{"compound": "Zr3Pt4P4", "space_group": "I-42m", "method": "r2SCAN", "average volume per atom [Å³ per atom]": 19}